Calculated properties

Crystal	Space group	System	Method	Lowest static mode frequency ω_min of the superlattice at 600 K, calculated by SCPH using an interatomic potential corrected to r²SCAN+U [1/cm]	Lowest cell-doubling phonon frequency in the static limit (SCPH, 600 K, r2SCAN+U-corrected MLIP) [1/cm]	Static frequency of the lowest Γ-point optical phonon at 600 K (SCPH, r2SCAN+U-corrected potential) [1/cm]	Degree of anharmonicity σ at 600 K (SCPH, potential corrected to r2SCAN+U)	σ (anharmonicity, no ZPM, 600 K, SCPH, r²SCAN+U-corrected potential)
MoO6W	Fm-3m	temperature: 600	self-consistent phonons (a learned potential corrected by r2SCAN+U, on DFT's structure as the potential relaxed it when warm)	-39	-39	22	0.91	0.95